First-principles data

We ran r2SCAN on ScAgPdIn in F-43m, No. 216 and found that its formation energy is -0.61 eV per atom. We ran r2SCAN on FePd<sub>2</sub>Cu in P4/mmm, No. 123 and found that its formation energy is -0.14 eV per atom. We ran PET-OMat-S (machine-learned potential) on MgZrIrCu in F-43m, No. 216 and found that its formation energy is -0.47 eV per atom. We ran PBEsol on ordered Hf<sub>0.5</sub>Zr<sub>0.5</sub>Zn in P4mm, No. 99 and found that its formation energy is -0.16 eV per atom. We ran MS-PBEl on Sn<sub>3</sub>PtS<sub>7</sub>Te in R3m, No. 160 and found that its formation energy is -0.29 eV per atom. When SrMg<sub>2</sub>As<sub>2</sub> in P-3m1, No. 164 is calculated with LDA (remark: doubtful: it includes the strain energy of another functional's geometry), the formation energy is -0.99 eV per atom. When Al<sub>3</sub>P<sub>2</sub>As in I-4m2, No. 119 is calculated with PET-OMat-S (machine-learned potential), the formation energy is -0.57 eV per atom. We ran r2SCAN-L on Ta<sub>2</sub>Cu<sub>2</sub>Si<sub>2</sub>AsP in P4mm, No. 99 and found that its formation energy is -0.27 eV per atom. We ran PBEsol on Li<sub>2</sub>GeSSe<sub>2</sub> in Cmc2<sub>1</sub>, No. 36 and found that its formation energy is -0.80 eV per atom. We ran r2SCAN on Ti<sub>3</sub>AsN<sub>2</sub> in P6<sub>3</sub>/mmc, No. 194 and found that its formation energy is -1.56 eV per atom. We ran PBEsol on Y<sub>3</sub>GaC in Pm-3m, No. 221 and found that its formation energy is -0.52 eV per atom. We ran PET-MAD-S 1.6 (machine-learned potential) on Ca<sub>2</sub>Cu<sub>3</sub> in P-3m1, No. 164 and found that its formation energy is -0.07 eV per atom. When ScNiGe in P6<sub>3</sub>mc, No. 186 is calculated with LDA (remark: doubtful: it includes the strain energy of another functional's geometry), the formation energy is -0.79 eV per atom. When Na2Cu2ZrTe4 in C2/m is calculated with rev-vdW-DF2 (remark: doubtful: it includes the strain energy of another functional's geometry), the formation energy is -0.63 eV per atom. When NaLiMgCl<sub>4</sub> in P2/m, No. 10 is calculated with SCAN+rVV10, the formation energy is -2.18 eV per atom. When KIO3 in Pmn21 is calculated with r2SCAN, the formation energy is -1.03 eV per atom. As measured, KIO3 (P1) has a formation enthalpy of -508 kJ/mol (298 K). We ran LDA on HfTiGe in Ima2, No. 46 and found that its formation energy is -0.65 eV per atom. We ran r2SCAN+D3(BJ) on AuInSn in F-43m, No. 216 (remark: doubtful: it includes the strain energy of another functional's geometry) and found that its formation energy is -0.19 eV per atom. When Cd3Mg5S6Se2 in P3m1 is calculated with r2SCAN+D3(BJ) (remark: doubtful: it includes the strain energy of another functional's geometry), the formation energy is -1.33 eV per atom. We ran r2SCAN+D3(BJ) on CsRb2NbSe3Te in Cm and found that its formation energy is -1.24 eV per atom. We ran r2SCAN on Ag3TaSe4 in P-43m and found that its formation energy is -0.49 eV per atom. We ran PET-OMAD-S (machine-learned potential) on LiAgAl<sub>2</sub>Se<sub>3</sub>Te in P1, No. 1 and found that its formation energy is -0.72 eV per atom. We ran PBEsol on In<sub>8</sub>PAs<sub>6</sub>Sb in R3m, No. 160 and found that its formation energy is -0.17 eV per atom. We ran MS2 on ZrTaB4 in Immm (remark: doubtful: it includes the strain energy of another functional's geometry) and found that its formation energy is -0.84 eV per atom. We ran r2SCAN+SOC on PdNb2S6 in C2/m (remark: doubtful: it includes the strain energy of another functional's geometry) and found that its formation energy is -0.98 eV per atom. We ran LDA on Mg<sub>3</sub>AuAl<sub>3</sub>Si<sub>2</sub> in P-62m, No. 189 and found that its formation energy is -0.28 eV per atom. We ran MS0 on CaMg<sub>2</sub>Au<sub>2</sub> in I4/mmm, No. 139 and found that its formation energy is -0.70 eV per atom. We ran r2SCAN+SOC on SrPtSi<sub>2</sub> in R-3m, No. 166 (remark: doubtful: it includes the strain energy of another functional's geometry) and found that its formation energy is -0.78 eV per atom. When Sr<sub>2</sub>BiO<sub>2</sub> in I4/mmm, No. 139 is calculated with PBEsol, the formation energy is -1.67 eV per atom. When Y<sub>2</sub>PdAg in P4/mmm, No. 123 is calculated with rev-vdW-DF2, the formation energy is -0.64 eV per atom. When NaLaHfSnO6 in R3 is calculated with SCAN+rVV10, the formation energy is -3.06 eV per atom. When TeSe<sub>5</sub> in C2, No. 5 is calculated with PET-OMAD-S (machine-learned potential), the formation energy is 0.00 eV per atom.